DFT-HSE06 predicts that Cs$_4$Ca$_2$Cl$_4$I$_3$Br in Amm2, #38 has a formation energy of -2.15 eV atom⁻¹.
PET-MAD-S 1.6 (machine-learned potential) gives a sheet of Ta2W3S10 in Cm (1 layer) (remark: doubtful: it includes the strain energy of another functional's geometry) a formation energy of -1.05 eV atom⁻¹.
SevenNet-l3i5 (machine-learned potential) gives Eu$_2$Co$_3$RuSi$_4$ in C222, #21 a formation energy of -0.69 eV atom⁻¹.
rev-vdW-DF2 gives Rh$_2$AgZn$_3$ in Cmmm, #65 (remark: doubtful: it includes the strain energy of another functional's geometry) a formation energy of -0.31 eV atom⁻¹.
rev-vdW-DF2 gives AgCu$_2$ in P-3m1, #164 (remark: doubtful: it includes the strain energy of another functional's geometry) a formation energy of 0.10 eV atom⁻¹.
DFT-PBEsol gives Ba$_3$CaMg in Cmcm, #63 a formation energy of 0.03 eV atom⁻¹.
DFT-HSE06 gives Sr$_2$NiCu in R3m, #160 (remark: doubtful: it includes the strain energy of another functional's geometry) a formation energy of -0.04 eV atom⁻¹.
DFT-r2SCAN gives AuInTe$_2$ in P2$_1$, #4 (remark: doubtful: it includes the strain energy of another functional's geometry) a formation energy of -0.24 eV atom⁻¹.
r2SCAN+SOC predicts that TaRuRh2 in Cmcm (remark: doubtful: it includes the strain energy of another functional's geometry) has a formation energy of -0.49 eV atom⁻¹.
DFT-PBEsol predicts that beta-ThSi$_2$ has a formation energy of -0.69 eV atom⁻¹. In the lab, ThSi2 (P6/mmm) shows a formation enthalpy of -174.1 kJ/mol (hexagonal, 298 K).
PET-OMat-S (machine-learned potential) predicts that Cu2In2Te3S in C2 has a formation energy of -0.32 eV atom⁻¹.
vdW-DF predicts that VTaC$_2$ in C2/m, #12 (remark: doubtful: it includes the strain energy of another functional's geometry) has a formation energy of -0.60 eV atom⁻¹.